{"compound": "Ir₃Ru₃Zr₂HfSc₃", "space_group": "Imm2", "method": "DFT (LDA)", "remark": "doubtful: it includes the strain energy of another functional's geometry", "energy of mixing from ScZrRuIr and ScHfRuIr in the F-43m structure [meV/atom]": 0.466}